Compound  Symmetry  Case  Theory  Remark  Net moment [μB per atom]
monoclinic Fe2Pd7Pt3  C2/m  on the lattice of Fe2Pt3Ni7  PBEsol  -  0.70
B2 AuTi  Pm-3m  at 5 GPa  LDA (VWN)  -  0.00
triclinic CrFe2S4  P-1  -  PBEsol  doubtful  0.00
monoclinic CaCoO8S2  C2/m  spins 120° spiral  LDA  -  0.00